1. Ir$_2$Cd$_3$ (P$\bar{3}$m1, trigonal), lattice parameters set to Ir$_2$In$_3$ values: BEEF-vdW theoretical band gap 0.00 eV